Calculated properties

germanium carbide (GeC) [Pm] (+2% axial strain in the [100] direction) was studied in r2SCAN meta-GGA, where its density of electronic states g(E) within roughly 0.4 eV on either side of the Fermi level equals 0.214 states/eV per atom, its energy difference ΔE with respect to the unstrained lattice equals 3.198 meV atom⁻¹ and its axial stress under uniaxial loading (tensile positive) equals 4.240 GPa. Co5PtZrGe6 [Cmm2] was studied in SCAN, where its density of electronic states g(E) within roughly 0.4 eV on either side of the Fermi level equals 0.505 states/eV per atom. Al2LaB [P6222] (-2% axial strain in the [11-20] direction) was studied in DFT (PBEsol), where its density of electronic states g(E) within roughly 0.4 eV on either side of the Fermi level equals 0.481 states/eV per atom. Within DFT (PBEsol), NbZr2HfS8 [Pmm2] (remark: doubtful) is found to have a density of electronic states g(E) within roughly 0.4 eV on either side of the Fermi level of 0.329 states/eV per atom. Within vdW-DF-cx, Pd4SnTe5Se5 [P3m1] is found to have a density of electronic states g(E) within roughly 0.4 eV on either side of the Fermi level of 0.502 states/eV per atom. Within SCAN, Al2W3Hf3C4 [P3m1] is found to have a density of electronic states g(E) within roughly 0.4 eV on either side of the Fermi level of 0.379 states/eV per atom. Sn4S7Te [P3m1] ((0001) biaxial strain, ε∥ = +3%, ε⊥ = 0) was studied in r2SCAN+D3(BJ), where its density of electronic states g(E) within roughly 0.4 eV on either side of the Fermi level equals 0.117 states/eV per atom, its energy difference ΔE with respect to the unstrained lattice equals 19.23 meV atom⁻¹ and its mean biaxial stress (tension positive) equals 4.059 GPa. Nb2W2S7Se [Pm] (-1.2% uniaxial strain along [100]) was studied in DFT-LDA (remark: doubtful), where its density of electronic states g(E) within roughly 0.4 eV on either side of the Fermi level equals 0.454 states/eV per atom. NbHf3O8 [Cmmm] was studied in LAK (remark: doubtful), where its density of electronic states g(E) within roughly 0.4 eV on either side of the Fermi level equals 0.342 states/eV per atom. Within DFT (PBE), Sn6As3I2Cl [C2/m] (at 1.5 GPa) is found to have a density of electronic states g(E) within roughly 0.4 eV on either side of the Fermi level of 0.151 states/eV per atom. MnFe2Ni9 [P-3m1] was studied in DFT (PBE), where its density of electronic states g(E) within roughly 0.4 eV on either side of the Fermi level equals 0.776 states/eV per atom, its spin polarisation in the vicinity of the Fermi level equals -38.21 % and its maximum spin magnetic moment on a single atom equals 3.121 μ_B. Within DFT (PBEsol), V3Nb2Ta2N7 [C2/m] is found to have a density of electronic states g(E) within roughly 0.4 eV on either side of the Fermi level of 0.567 states/eV per atom. PdCoFe2 [P4mm] was studied in DFT (PBEsol), where its density of electronic states g(E) within roughly 0.4 eV on either side of the Fermi level equals 0.846 states/eV per atom, its spin polarisation in the vicinity of the Fermi level equals -54.59 % and its maximum spin magnetic moment on a single atom equals 2.899 μ_B. Within DFT-LDA, MoHfTa2Se8 [P3m1] is found to have a density of electronic states g(E) within roughly 0.4 eV on either side of the Fermi level of 0.449 states/eV per atom. Within DFT-LDA, VTiO4 [P21/c] ((001) in-plane biaxial strain of -1.5%) is found to have a density of electronic states g(E) within roughly 0.4 eV on either side of the Fermi level of 0.431 states/eV per atom, a spin polarisation in the vicinity of the Fermi level of 87.28 % and a maximum spin magnetic moment on a single atom of 1.036 μ_B. Ta3WSSe7 [P3m1] was studied in r2SCAN meta-GGA, where its density of electronic states g(E) within roughly 0.4 eV on either side of the Fermi level equals 0.489 states/eV per atom. Within DFT (PBE), Al10CuPt4 [I4/mmm] (+1.2% axial strain in the [110] direction) is found to have a density of electronic states g(E) within roughly 0.4 eV on either side of the Fermi level of 0.368 states/eV per atom, an energy difference ΔE with respect to the unstrained lattice of 0.694 meV atom⁻¹ and an axial stress under uniaxial loading (tensile positive) of 1.049 GPa. Within optB88-vdW, NbTaC2 [P-6] (at 8 GPa) is found to have a density of electronic states g(E) within roughly 0.4 eV on either side of the Fermi level of 0.559 states/eV per atom. BiFe [Cmcm] was studied in DFT (PBE) (remark: not the ground state), where its density of electronic states g(E) within roughly 0.4 eV on either side of the Fermi level equals 1.140 states/eV per atom and its maximum spin magnetic moment on a single atom equals 2.091 μ_B. NbTaSSe3 [P3m1] was studied in PBE+D3(BJ) (remark: doubtful), where its density of electronic states g(E) within roughly 0.4 eV on either side of the Fermi level equals 0.677 states/eV per atom. Within PBE+D3(BJ), ReMo2WS8 [P3m1] ((0001) in-plane biaxial strain of +3.6%) is found to have a density of electronic states g(E) within roughly 0.4 eV on either side of the Fermi level of 0.245 states/eV per atom, a spin polarisation in the vicinity of the Fermi level of 14.68 %, a maximum spin magnetic moment on a single atom of 0.350 μ_B, an energy difference ΔE with respect to the unstrained lattice of 26.37 meV atom⁻¹ and a mean biaxial stress (tension positive) of 7.000 GPa. Within revTPSS, Zr3Ti2Si3 [P63/mcm] is found to have a density of electronic states g(E) within roughly 0.4 eV on either side of the Fermi level of 0.577 states/eV per atom. Al3In3N5P [P3m1] (in the Ga3Al3N5P lattice) was studied in r2SCAN meta-GGA, where its density of electronic states g(E) within roughly 0.4 eV on either side of the Fermi level equals 0.022 states/eV per atom. Within DFT-LDA, NbV2TiO8 [Pm] (+3% strain along [001], no Poisson relaxation) (remark: doubtful: a control may not isolate what it is meant to, or may not be quite as described) is found to have a density of electronic states g(E) within roughly 0.4 eV on either side of the Fermi level of 0.360 states/eV per atom, a spin polarisation in the vicinity of the Fermi level of 43.18 % and a maximum spin magnetic moment on a single atom of 1.217 μ_B.